Simulation summary

At the level of a mean-field microkinetic model on rev-vdW-DF2 (worse than guessing on published processes), thermal ALD of TiSi2 on Si-terminated C54-TiSi2(111) from Ti(N(CH3)2)4, then SiCl4, then H2 (doses: 10 Pa for 2 s then 100 Pa for 10 s then 100 Pa for 10 s, with 5 s purges) (remark: this model missed its lab check; growth from the precursor alone may be false; the model has no sink for the precursor's carbon, so any that stays limits growth; saturation is unsure, as dense layers rebuild the surface; no growth of TiSi2, with solid C favoured; that may be false, as this functional puts deposition too far uphill) shows a net Si growth per cycle (200 °C) of 0.0096 atoms/nm² and a net Ti growth per cycle (200 °C) of -0.0083 atoms/nm².